## KSbSe₂ in P2/c, #13
DFT-PBE results
remark: without LO-TO splitting
highest zone-center phonon: 213 cm-1

## Bi₄S₃Se₃ in Pm, #6
rVV10 results
lattice constant a: 11.48 Å
lattice constant b: 4.134 Å
lattice constant c: 11.71 Å
density: 6.987 g/cm³
mean distance to the nearest neighbour: 2.774 Å
β of the conventional cell: 90.13 °

## Ti₄Ni₃PtSi₄ (titanium nickel platinum silicide) in P4̄3m, #215
PET-OMat-S (machine-learned potential) results
bulk modulus: 156 GPa

## Co-Ru compound CoRu in R3̄m, #166, (112̄0) surface, 6.4 Å thick layer
DFT-r2SCAN results
remark: doubtful
work function: 4.6 eV